When CH2CHC(CCH)CHC adsorbed on Ru(10-15) is calculated with optB88-vdW//rev-vdW-DF2 (remark: the same calculation in rev-vdW-DF2 missed its lab check), the reaction energy of formation from gaseous CH<sub>4</sub> and gaseous H<sub>2</sub> is 5.92 eV.

When the O-site F dopant in low-density a-InGaZnO<sub>4</sub> (4.75 g/cc) (at an O site originally bonded to Ga at 1.83 Å, In at 2.10 Å, In at 2.21 Å, Fermi level at the conduction band minimum, against ½F2 and ½O2) is calculated with DD-PBE0 (remark: a learned potential made the glass; not checked against measurements; one site in one model), the energy of formation for charge state +1 is 0.08 eV.